Simulation summary

## monoclinic ordered CsSn0.5Ge0.5FBr2 (space group #6)
PET-MAD-S 1.6+D3(BJ) (machine-learned potential) results
remark: doubtful: the cell and its end members may not have kept one structure
formation energy referenced to the P21/m phases of CsSnFBr2 and CsGeFBr2: 0.026 meV per atom